tellurium-doped HfO2 in the polar Pca2_1 phase, Te on 6.25% of cation sites, stress-free, one quasi-random Hf30Te2O64 cell, single domain, axis 1 the long one and 3 along the polarization as counted from fluorite by r2SCAN+rVV10 (remark: not checked against measurements) => piezoelectric constant d33 -1.2 pm/V, piezoelectric constant d31 -3.1 pm/V, piezoelectric constant d32 -1.5 pm/V, piezoelectric constant d15 -2.6 pm/V, piezoelectric constant d24 6.4 pm/V, piezoelectric constant d33,f of a clamped film (along c) -2.69 pm/V